SrCa2P2 (space group P-3m1), (0001) surface by r²SCAN -> E_vac − E_VBM 3.08 eV
Ca₂NiO₆H₆ (space group P2₁/c) by r2SCAN+U, with HSE06's ε∞ -> static dielectric constant κ 12.0
SrCaO₄ (space group C2) by derived from AMSET without the carriers' screening of phonons (r2SCAN's bands fitted to HSE06's, with spin-orbit coupling), and from the phonons' Boltzmann equation (r2SCAN+rVV10) -> peak p-type ZT at 600 K with the lattice thermal conductivity scaled from 300 K 0.031
Mg2Ga2S5 (space group P-3m1), temperature: 300, mass of: Mg, mass: 69.7 by Boltzmann equation in r2SCAN+rVV10, with Mg's mass set to 69.7 -> r2SCAN Boltzmann-transport lattice thermal conductivity κ_lat at 300 K, averaged over x, y and z, with the mass of one element artificially changed 7.01 W/(m K), lattice thermal conductivity along the most conductive direction at 300 K (BTE, r2SCAN, atomic mass of one element changed) 9.88 W/(m K), κ_lat along the lowest-conductivity axis (T = 300 K, BTE, r²SCAN, mass of one atomic species changed) 1.26 W/(m K), κL,max/κL,min at 300 K (r²SCAN, BTE, mass of one element modified) 7.81, isotopically pure average lattice thermal conductivity at 300 K (r2SCAN, BTE, one element's mass changed) 7.17 W/(m K), average frequency-normalised phonon broadening at 300 K from Boltzmann transport in r2SCAN with a modified mass for one element 1.73 %
Sc₂ZnO₄ spinel by r2SCAN+rVV10 -> shear modulus G 80 GPa, Young's modulus 207 GPa
CdAlSbS (space group R3m) by HSE06 with spin-orbit coupling where it matters, over all directions -> electron effective mass 0.18 m0
NiMoTi₃ (space group R3m) by r²SCAN -> width of the spectral range with hyperbolic behavior 0.00 eV, C*ab 2, CIE 1976 lightness (L*) 82, a* 2, CIE 1976 colour parameter b* 2, lowest plasma energy ħω_p over all polarisations 2.23 eV
Mn8Rh (space group I4/mmm) by r²SCAN -> formation enthalpy -0.12 eV atom⁻¹
BiTl₂Ca (space group P4/mmm) by r2SCAN+rVV10 -> compression modulus 38 GPa
ErNi2P2 (space group I4/mmm) by r2SCAN+rVV10 -> formation enthalpy -1.12 eV atom⁻¹
Sn₂MnO₆ (space group P4₂/mnm) by r2SCAN+U -> maximum magnetic moment on an individual atom 2.67 μB, net magnetization 0.35 T, energy of the lowest non-ferromagnetic order relative to the ferromagnetic state 4 meV per magnetic atom
BiNaTe₂ (space group R3̄m) by strained cells' stresses (r2SCAN+rVV10) -> AMSET input longitudinal modulus 58 GPa
TbCuAs2 (space group P4/nmm) by PBEsol -> compression modulus 101 GPa
Ru₃Ge₇ (space group Im3̄m) by PBEsol -> shear modulus G 40 GPa, Young's modulus 110 GPa
YAP (yttrium orthoaluminate), (120) facet by r2SCAN+rVV10 -> surface energy σ 2.07 J/m2
MnMg₂F₆ (space group P3̄1m) by r²SCAN -> average volume per atom 11.4 Å^3/atom
NaCaNdF6 (space group P3) by r²SCAN -> formation enthalpy -4.07 eV atom⁻¹
AlNbTiC (space group P6₃mc), spin-orbit: if heavy by isotropic Eliashberg theory in r2SCAN -> superconducting transition temperature from isotropic Eliashberg theory 0.0 K
Tc₂Si (space group Pnma), spin-orbit: if heavy by r2SCAN with the coupling to phonons -> γ (r2SCAN, with SOC correction if any) 9.51 mJ/(mol K²)
Ga₂Ni₃Tm (space group P6/mmm) by r²SCAN -> formation enthalpy -0.57 eV atom⁻¹
(112)-oriented Sn₃NiSr surface (space group I4mm), no spin by r²SCAN -> surface energy σ 0.66 J/m2
(0001)-oriented Sc₂TeI₂ surface (space group R3̄m) by r2SCAN+D4 -> surface energy σ 0.09 J/m2
AgRhMg₂ (space group P4/mmm) by r²SCAN -> theoretical density 6.61 g/cm^3, signed distance to the hull of all other phases (positive above) -2 meV atom⁻¹, cohesive energy per atom 3.32 eV atom⁻¹, electronic density of states at the Fermi level N(EF) 0.30 per eV per atom
Al₂TiSi (space group I4/mmm) by r²SCAN -> formation enthalpy -0.41 eV atom⁻¹
(101̄3)-oriented Mo₃W₂Nb₄ surface (space group P3̄m1) by r²SCAN -> work function Φ 3.89 eV
In₉Ir₄La₁₁ (space group Cmmm) by r²SCAN -> average volume per atom 27.9 Å^3/atom
In₄YLi₃ (space group R3̄m) by linear response in r2SCAN -> electron-phonon coupling constant λ 1.20
Zr₄ScN₄ (space group I4/m) by r²SCAN -> formation enthalpy -1.78 eV atom⁻¹
GaMg₂CuTe₄ (space group I4̄2m) by strained cells' stresses (r2SCAN) -> AMSET input longitudinal modulus 69 GPa
PtIr₂Sc₄ (space group Fd3̄m) by r2SCAN, intrinsic part, bands filled at 300 K -> spin-Hall conductivity (SHC) at the r²SCAN level 244 ħ/e S/cm, SHC for spin along the spin-current direction (r2SCAN) 0 ħ/e S/cm
GaZn₃Li (space group Cmcm) by r²SCAN -> width of the spectral range with hyperbolic behavior 0.00 eV, C*ab 3, CIE 1976 lightness (L*) 85.5, a* -1, CIE 1976 colour parameter b* -3, lowest plasma energy ħω_p over all polarisations 5.47 eV
Rh₃Ni (space group P6₃/mmc) by r²SCAN -> formation enthalpy 0.03 eV atom⁻¹